monoclinic Ag5Si2S7 [Cc] | r2SCAN meta-GGA | Ag 4d orbital occupancy per atom: 9.8 | EF-referenced center of mass of the occupied Ag 4d partial DOS: -3.07 eV | Si 3p orbital occupancy per atom: 2.2 | S 3p orbital occupancy per atom: 4.8 | EF-referenced center of mass of the occupied S 3p partial DOS: -3.05 eV
trigonal AgNi2Te3 [P-3m1] | r2SCAN meta-GGA | Ag 4d orbital occupancy per atom: 9.9 | EF-referenced center of mass of the occupied Ag 4d partial DOS: -4.08 eV | Ni 3d orbital occupancy per atom: 8.9 | EF-referenced center of mass of the occupied Ni 3d partial DOS: -1.83 eV | Te 5s orbital occupancy per atom: 1.9 | EF-referenced center of mass of the occupied Te 5s partial DOS: -11.54 eV
hexagonal UAl3C3 [P63/mmc] | r2SCAN meta-GGA | U 6d orbital occupancy per atom: 2.6 | U 5f orbital occupancy per atom: 2.9 | EF-referenced center of mass of the occupied U 5f partial DOS: -1.00 eV | Al 3p orbital occupancy per atom: 1.5 | C 2p orbital occupancy per atom: 3.6 | EF-referenced center of mass of the occupied C 2p partial DOS: -3.68 eV
hexagonal HfAsH [P-6m2] | r2SCAN meta-GGA | H 1s orbital occupancy per atom: 1.1 | occupied H 1s band center relative to the valence band maximum: -5.90 eV